When an Al_i center in Al2Ca (space group Fd-3m) is calculated with r2SCAN meta-GGA (remark: not checked against measurements), the migration volume is 1.2 Å³, the Vineyard attempt frequency is 1.8 THz and the magnitude of the saddle's imaginary frequency is 1.9 THz.